Simulation summary

With r2SCAN, we obtain for Cu2CeGe2 (space group I4/mmm, no. 139) (remark: doubtful) a density of states within about 0.2 eV of the Fermi level of 1.196 states/eV per atom and a spin polarisation near the Fermi level of 78.25 %.
With r2SCAN, we obtain for a (11-20)-oriented NbAlN2 surface (space group R-3m, no. 166) (t_film = 5.8 Å) a density of states within about 0.2 eV of the Fermi level of 0.333 states/eV per atom.